With DD-PBE0 on HSE06 geometries, we obtain for C on Si's site next to Ga on Si's site in alpha-quartz SiO2 (P3221) (charge 0, spin 1/2, about C1 symmetry, nucleus: Si with 4 O at 1.61 to 1.62 Å, 3.52 Å from the atom with the most spin) a Voronoi spin population of the atom of 0.000 electrons.
Calculations on B on the C site adjacent to B on the C site in 4H-SiC (4H polytype, charge -1, spin 1/2, on the quasi-cubic site of C and the quasi-cubic site of C, about Cs symmetry, nucleus: Si with 3 C at 1.89 to 1.90 Å and 1 B at 1.92 Å, 1.92 Å from the atom with the most spin, mean of 2 alike) with PBEsol on HSE06 geometries yield a Voronoi spin population of the atom of 0.004 electrons.
Calculations on a Zr interstitial defect in diamond cubic Si (Fd$\bar{3}$m, cubic) (charge 0, spin 1, about C3v symmetry, nucleus: Si with 4 Si at 2.31 to 2.35 Å, 4.84 Å from the atom with the most spin, mean of 3 alike) with HSE06 hybrid DFT (remark: the ground state is unsure; not fully relaxed) yield a Voronoi spin population of the atom of 0.013 electrons, a PAW-sphere s spin population of the atom of 0.003 electrons, an atomic p spin population ρ$_p$ (PAW sphere) of 0.001 electrons and a d-projected spin magnetization within the atom's PAW sphere of 0.002 electrons.
With HSE06 hybrid DFT, we obtain for a N interstitial in beta-Si$_3$N$_4$ (charge +2, spin 1/2, about Cs symmetry, nucleus: Si with 4 N at 1.68 to 1.94 Å, 2.48 Å from the atom with the most spin) a Voronoi spin population of the atom of 0.031 electrons, a PAW-sphere s spin population of the atom of 0.005 electrons, an atomic p spin population ρ$_p$ (PAW sphere) of 0.019 electrons and a d-projected spin magnetization within the atom's PAW sphere of 0.006 electrons.
Calculations on a F interstitial defect adjacent to the Ge vacancy in zinc blende SiGe (an ordered alloy, charge -2, spin 1/2, about Cs symmetry, nucleus: Si with 4 Ge at 2.41 to 2.45 Å, 2.45 Å from the atom with the most spin, mean of 2 alike) with r2SCAN on HSE06 geometries yield a Voronoi spin population of the atom of 0.059 electrons.
Calculations on a vacancy of N next to interstitial H in wurtzite AlN (P63mc) (charge +1, spin 1/2, about C1 symmetry, nucleus: N with 4 Al at 1.85 to 1.90 Å, 1.85 Å from the atom with the most spin, mean of 2 alike) with r2SCAN on HSE06 geometries (remark: this charge is never the stable one) yield a Voronoi spin population of the atom of 0.042 electrons.
Calculations on Y on Hf's site in monoclinic HfO2 (P21/c) (charge +1, spin 1, about C1 symmetry, nucleus: Y with 7 O at 2.17 to 2.36 Å, part of the defect, 2.36 Å from the atom with the most spin) with DD-PBE0 on HSE06 geometries (remark: a lower, rearranged state exists) yield a Voronoi spin population of the atom of -0.002 electrons.
With r2SCAN on HSE06 geometries, we obtain for a H interstitial defect adjacent to a H interstitial defect in sinoite (Si$_2$N$_2$O) (charge +1, spin 1/2, about C1 symmetry, nucleus: Si with 1 O at 1.61 Å and 3 N at 1.70 to 1.82 Å, 3.35 Å from the atom with the most spin) (remark: this charge is never the stable one) a Voronoi spin population of the atom of 0.001 electrons.
With PBEsol on HSE06 geometries, we obtain for a F interstitial defect adjacent to Ge on the In site in bixbyite In$_2$O$_3$ (Ia$\bar{3}$, cubic) (charge +1, spin 1/2, on the In site with 6 O at a mean 2.18 Å, about C1 symmetry, nucleus: F with 2 In at 2.10 to 2.14 Å and 1 O at 2.34 Å, part of the defect, 2.34 Å from the atom with the most spin) (remark: a lower, rearranged state exists) a Voronoi spin population of the atom of 0.067 electrons.
With r2SCAN on HSE06 geometries, we obtain for a vacancy of P in zinc-blende GaP (F-43m) (charge +2, spin 1/2, about C3v symmetry, nucleus: Ga with 4 P at 2.35 to 2.40 Å, 6.84 Å from the atom with the most spin, mean of 3 alike) (remark: this charge is never the stable one) a Voronoi spin population of the atom of 0.004 electrons.
With DD-PBE0 on HSE06 geometries, we obtain for a vacancy of In next to a vacancy of P in zinc-blende InP (F-43m) (charge +1, spin 1/2, about Cs symmetry, nucleus: P with 3 In at 2.55 to 2.56 Å, with the most spin) a Voronoi spin population of the atom of 0.668 electrons.
With HSE06 hybrid DFT, we obtain for P on O's site in InGaZnO4 (P2/m) (Ga and Zn ordered in rows, charge +2, spin 1/2, on the O site with 2 Ga and 2 Zn at a mean 2.03 Å, about C1 symmetry, nucleus: P with 1 O at 1.61 Å, 1 Zn at 2.30 Å and 2 Ga at 2.32 Å, part of the defect and with the most spin) (remark: this charge is never the stable one) a Voronoi spin population of the atom of 0.493 electrons, a PAW-sphere s spin population of the atom of 0.011 electrons, an atomic p spin population ρ$_p$ (PAW sphere) of 0.298 electrons and a d-projected spin magnetization within the atom's PAW sphere of 0.013 electrons.
With HSE06 hybrid DFT, we obtain for Sn on Zn's site next to a vacancy of Zn in wurtzite ZnO (P63mc) (charge +2, spin 1, about Cs symmetry, nucleus: Sn with 5 O at 1.93 to 2.33 Å, part of the defect, 4.42 Å from the atom with the most spin) a Voronoi spin population of the atom of 0.000 electrons.